First-principles data

PBEsol run on B1 TiC finished: near-Fermi-level density of states (DOS, window half-width ≈ 0.4 eV) = 0.156 states/eV per atom
LDA run on AlN, O_N defect, 25% O (remark: doubtful) finished: net spin magnetic moment per cell = 0.000 μ_B, highest spin moment of any atom = 0.000 μ_B
PBEsol run on ordered W0.5Mo0.5Si2 (Cmmm), (010) surface plane, 11.8 Å film (remark: doubtful: it includes the strain energy of another functional's geometry) finished: surface energy = 2.72 J m-2
HSE06 run on Pb2ZrTiO6 (Pm) finished: calculated largest eigenvalue gap in the neighborhood of the Fermi level = 3.620 eV, calculated highest occupied to lowest unoccupied eigenvalue gap = 3.620 eV
PBE run on PbLa6Mg (P1) finished: near-Fermi-level density of states (DOS, window half-width ≈ 0.4 eV) = 1.341 states/eV per atom
MACE-MPA-0 (machine-learned potential) run on ordered In0.5Ga0.5Te (R-3m), (11-20) surface plane, 4.3 Å film finished: surface energy = 0.12 J m-2
HSE06@PBE run on AlGa2P3 (Imm2), (100) surface plane, 5.8 Å film finished: calculated band gap = 1.09 eV
PBEsol0 run on FeScO3 (R32), neutral Sc vacancy, 40-atom cell finished: calculated largest eigenvalue gap in the neighborhood of the Fermi level = 2.778 eV, calculated highest occupied to lowest unoccupied eigenvalue gap = 2.778 eV, net spin magnetic moment per cell = 3 μ_B, highest spin moment of any atom = 3.974 μ_B
r2SCAN run on ordered In0.6Ga0.4P0.6As0.4 (Imm2) finished: conduction-band effective mass = 0.08 m0
PBE run on Zr2N (P4_2/mnm), (001) surface plane, 6.5 Å film finished: near-Fermi-level density of states (DOS, window half-width ≈ 0.2 eV) = 0.901 states/eV per atom
PBEsol run on ordered Al0.5In0.5N (P4/mmm) finished: mass density = 6.586 g/cc, mean nearest-neighbour distance = 2.204 angstrom, average distance between Al and its 6 nearest neighbours = 2.204 angstrom, average distance between In and its 6 nearest neighbours = 2.204 angstrom
SCAN run on Nb3CN2 (P-6m2), neutral V_N defect, 24-atom cell, from the pure elements (remark: doubtful: it includes the strain energy of another functional's geometry) finished: formation energy = 3.87 eV